Calculated properties

Calculations on a surface Si atom (bonded to 3 N, and to C of the adsorbate; 0.2 Å below the adsorbate-free surface's top heavy atom; one of 2 alike) beside reacted Pt(MeCp)Me3 (split into C9H15Pt (on N and Si) and H (on N)) on bare β-Si3N4(0001) (coverage 0.67 per nm²) with r²SCAN+rVV10 (remark: the surface is metastable, as it has a lower form; other products may be lower) yield a length of the shortest silicon–nitrogen bond of 1.71 Å, a d_max(Si–N) of 1.79 Å and a substrate–adsorbate bond distance d(Si–C) of 1.85 Å.